Formula, Space group, System, Method, Remark, Result
2H-WS2, -, "Co at the W position (Co_{W}), atoms exchanged with reservoirs of the pure elements", rev-vdW-DF2 with HSE06 band edges, not checked against measurements, formation energy with Fermi level in mid gap 3.67 eV; most stable charge with Fermi level in mid gap -1 e
amorphous SiO2 with 4.1 OH per nm², -, "bis(tert-butylimido)bis(dimethylamido)molybdenum adsorbed on a full inhibitor layer of trimethoxy(propyl)silane (bound by Si(nPr)(OMe)3 + H* → SiC5H13O2* + CH4O; 2.8 per nm²), less one molecule per cell,, 1.45 nm² cell", rev-vdW-DF2//r²SCAN+rVV10, not checked against measurements; one patch of a glass that a learned potential made; the slab has a lower form, molecular adsorption energy (negative if bound) -0.85 eV
SiH3Cl* dissociation to SiH2Cl* + H* at the (110) surface of tungsten, -, -, r²SCAN+rVV10//rev-vdW-DF2, the same calculation in rev-vdW-DF2 missed its lab check; it probably has a faster way to split, activation barrier from the adsorbed reactant 0.02 eV; energy of the transition state relative to the gas-phase reactant -3.20 eV
Ti2Ag, #139, r2SCAN lattice parameters and atomic positions, HSE06 + Boltzmann transport with a constant mean free path, the same calculation in r2SCAN missed its lab check, apparent carrier density from the size of the mean Hall coefficient at 295 K 4.30 ×10²² cm⁻³; Hall mobility at 295 K per nm of mean free path 0.931 cm²/(V s)
H-terminated Si(111) (one H per surface Si atom), -, "etch step (*Si)SiHF2 + H2O(g) → *SiH + SiHF2(OH)(g) (H2O breaking the last Si-Si back bond), 1.15 nm² slab model", HSE06-D3(BJ)//r²SCAN+rVV10, r2SCAN+rVV10 missed its lab check on barriers, "activation barrier (from the adsorbed state) 1.31 eV; transition-state energy (relative to the separated reactants) 1.11 eV; reverse barrier (from the adsorbed products) 2.11 eV; overall barrier (largest rise from any state to a later one, desorption included) 1.31 eV"
3C-SiC, -, "Zn at the C position (Zn_{C}), atoms exchanged with reservoirs of the pure elements", hybrid DFT (HSE06), not checked against measurements, formation energy with Fermi level in mid gap 6.93 eV; most stable charge with Fermi level in mid gap 1 e; formation energy with Fermi level at valence band top (charge +4) 3.76 eV; formation energy with Fermi level at valence band top (charge +2) 4.88 eV; formation energy with Fermi level at valence band top (charge +1) 5.82 eV; formation energy with Fermi level at valence band top (charge 0) 7.62 eV
"hydroxylated monoclinic ZrO2(-111), with 4.5 bridging OH per nm²", -, "reaction O-H* + Mo(NMe2)4 → O-Mo(NMe2)3* + HNMe2 (Mo(NMe2)4 = tetrakis(dimethylamido)molybdenum), 1.33 nm² cell", HSE06-D3(BJ)//r²SCAN+rVV10, r2SCAN+rVV10 missed its lab check on barriers; a lower path may exist; its electronic state is in doubt, transition-state energy (relative to the separated reactants) -1.11 eV
the reaction Ir(C2H4)2(Cp)* → Ir(C2H4)(Cp)* + C2H4* on Ir(111), -, -, RPBE//rev-vdW-DF2, this method puts whole depositions too far uphill, reaction energy (each species adsorbed separately) -1.52 eV
decomposition of chemisorbed or physisorbed CH3NC(CH3)NCH2 to surface-bound CH3NC(CH3)NCH and H on Al/Ni-terminated NiAl(110), -, -, r²SCAN+rVV10//rev-vdW-DF2, not checked against measurements, reaction energy (each species adsorbed separately) 0.13 eV
clean copper (111) surface, -, "reaction [C2HN3]H* + RuO4 → [C2HN3]ORuO2(OH)* at a full inhibitor layer of 1,2,4-triazole (bound by triazole → C2H2N3* + ½ H2; 5.4 per nm²), 1.48 nm² supercell, gas pressure 10 Pa", transition-state theory on r²SCAN+rVV10, "not checked against measurements; from a constrained structure, not a true saddle; with estimated vibrations", log10 of the prefactor of the reaction from the adsorbed state in s⁻¹ (250 °C) 12.3; log10 of the rate constant of the reaction from the adsorbed state in s⁻¹ (250 °C) 0.3
amorphous Al2O3 with 7.2 OH per nm², -, "reaction O-[C4H12NSi]* + AlMe2(OiPr) → O-AlMe(OiPr)* + [C4H12NSi]Me (AlMe2(OiPr) = isopropoxodimethylaluminium) at a full inhibitor layer of bis(dimethylamino)dimethylsilane (bound by SiMe2(NMe2)2 + H* → SiC4H12N* + C2H7N; 1.8 per nm²), less one molecule per cell,, 1.11 nm² cell, gas at 10 Pa", transition-state theory on HSE06-D3(BJ)//r²SCAN+rVV10, "not checked against measurements; from a constrained structure, not a true saddle; one patch of a glass that a learned potential made; other bonds change too; the slab has a lower form; with estimated vibrations", log10 of the rate constant of the reaction from the adsorbed state in s⁻¹ (250 °C) -3.7
gaseous CuCp(PMe3), -, name: (cyclopentadienyl)(trimethylphosphine)copper, binary-encounter-Bethe (BEB) theory on Hartree-Fock orbitals with an ωB97M-V threshold, not checked against measurements; Hartree-Fock's electronic state may differ from DFT's, "electron-impact ionization rate coefficient (Maxwellian electrons, kT = 2 eV) 1.6e-15 m³/s; electron-impact ionization rate coefficient (Maxwellian electrons, kT = 3 eV) 8e-15 m³/s; electron-impact ionization rate coefficient (Maxwellian electrons, kT = 5 eV) 3.8e-14 m³/s; electron-impact ionization rate coefficient (Maxwellian electrons, kT = 10 eV) 1.7e-13 m³/s"
a-HfO2 (6.7 OH/nm²), -, "reaction O-H* + HfCp(NMe2)3 → O-Hf(C5H5)(NMe2)2* + HNMe2 (HfCp(NMe2)3 = (cyclopentadienyl)tris(dimethylamido)hafnium) at a full inhibitor layer of methanesulfonic acid (bound by MeSO3H + OH* → CH3SO3* + H2O; 4.2 per nm²), less one molecule per cell,, slab cell with a surface area of 1.19 nm²", HSE06-D3(BJ)//r²SCAN+rVV10, not checked against measurements; a spectator ligand has slipped on or left its metal; an unconfirmed saddle; one patch of a glass that a learned potential made; the reference layer relaxed to a lower form, "transition-state energy (relative to the separated reactants) 0.65 eV; activation barrier (from the adsorbed state) 1.70 eV; shift of the transition-state energy by the inhibitor (inhibited less uninhibited surface, each at its best site) 2.40 eV"
amorphous InGaZnO4, -, "O atom (bonded to 1 In, 1 Ga and 2 Zn; 3.81 Å from the defect) at interstitial H (charge +1; as a hydroxyl; nearest metals Ga at 2.5 Å, Zn at 2.5 Å, Zn at 2.7 Å, Ga at 2.8 Å and Ga at 3.0 Å)", DFT (r2SCAN), "not checked against measurements; a learned potential made the glass; includes a lasting rearrangement of the glass; without the cell's charged background, about 0.2 eV higher per unit of positive charge; with the core hole its sign may differ", initial-state O 1s binding-energy shift (relative to its element's mean in the defect-free film) 0.03 eV; initial-state O 1s binding-energy shift (relative to the same atom without the defect) 0.12 eV
interstitial H in amorphous In-Ga-Zn oxide (In:Ga:Zn = 5:1:3), -, 168-atom sample no. 1, DD-PBE0, a learned potential made the glass; not checked against measurements, "transition level below conduction band (+1/-1, between each charge's most stable site, counting only the hydride at -1) -0.63 eV; transition level below conduction band (+1/-1, between each charge's most stable site) -0.63 eV"
In-Zn-O in the amorphous phase (In:Zn at. ratio 1:3), -, "O atom (bonded to 4 Zn at 1.98 to 2.02 Å), undefected host, quenched structure no. 1", DFT (r2SCAN), such values missed their lab check; a learned potential made the glass, quadrupole coupling C_Q of ¹⁷O -2.33 MHz; field-gradient asymmetry η 0.62
elementary step RuH(PF2)* + * → RuH* + PF2* on Ru(0001), -, -, RPBE//rev-vdW-DF2, -, activation barrier from the adsorbed reactant 0.49 eV
Aurivillius-phase SrBi2Ta2O9, #36, Ca at the Sr position (Ca_{Sr}), DD-RSH-CAM, this charge state isn't settled, "distance from the Ca atom to its nearest neighbour, O (charge +2) 2.32 Å; displacement of the Ca atom from the lattice site (charge +2) 0.28 Å; distance from the Ca atom to its nearest neighbour, O (charge 0) 2.45 Å; displacement of the Ca atom from the lattice site (charge 0) 0.11 Å"
"the aqueous conversion of [Hf(C2H5O2)(OH)3(H2O)] (distorted octahedral, singlet, ligand bound by 1 alcohol O and 1 alcohol OH, protonated at coordinated alcohol O) to [Hf(C2H6O2)(OH)4(H2O)] (octahedral, singlet, ligand bound by 1 alcohol OH, protonated at alcohol O and coordinated alcohol O)", -, "balanced by liquid water; ligand, in any protonation state: ethylene glycol", PBE0-D3(BJ)/SMD//B3LYP-D4 with no outer waters, not checked against measurements, standard Gibbs energy change at 25 °C 13.0 kJ/mol
gaseous Mo(allyl)3⁺, -, "singlet, cation of: tris(allyl)molybdenum", ωB97X-D3(BJ), a ground state's spin is unsure, zero-point energy 5.857 eV
SiH2F_ads on molybdenum (110), -, -, rev-vdW-DF2, -, shortest bond from adsorbate Si to surface Mo 2.49 Å; shortest bond from adsorbate H to surface Mo 1.86 Å; F-Si bond length within the adsorbate 1.61 Å; Si-H bond length within the adsorbate 1.75 Å
gas-phase reaction WOCl4(py) → WOCl4 + pyridine, -, py: pyridine, PBE0-D3(BJ), this method missed its lab check, bond dissociation enthalpy at 298 K 93.6 kJ/mol; reaction entropy at 298 K and 1 bar 172 J/(mol K)
NiSi2, #225, "freestanding (111) thin film (t = 0.31 nm), 3-atomic-layer slab, Si-terminated on both sides, unrelaxed spacing of 0.78 Å to the subsurface Ni layer", DFT (r2SCAN), this method missed its lab check on elements' work functions, work function 4.43 eV
dissociation of OsCl⁺ into Os and Cl⁺ in the gas phase, -, -, ωB97M-V//ωB97X-D3(BJ), "not checked against measurements; includes a large, rough spin-orbit shift", dissociation energy at 0 K 7.90 eV